We ran DFT-HSE06 on W_In + H near the interface of amorphous Al2O3 on amorphous In3GaZn2O8 (2.5 Å into the a-In3GaZn2O8 from interface 1) (remark: one site in one model; shallow levels aren't counted; includes a wider rearrangement of the stack; its depth differs with its charge) and found that its q for E_VBM ≤ E_F ≤ E_CBM in a-In3GaZn2O8 is 4 e.
When O vacancy in the vicinity of the a-In3GaZn2O8/a-HfO2 interface (interface 2, depth 0.1 Å into a-HfO2, CN(Hf) = 2, CN(Zn) = 1) is calculated with DFT-HSE06 (remark: one site in one model; shallow levels aren't counted; a nearby site is lower; a lower state of another sort isn't counted; a lower structure may be missing), the q for E_VBM ≤ E_F ≤ E_CBM in a-In3GaZn2O8 is 2 e.